SrSc2ZrO6 (Pmc21) was studied in rigid-ion Morse (force field), where its bulk modulus equals 181 GPa.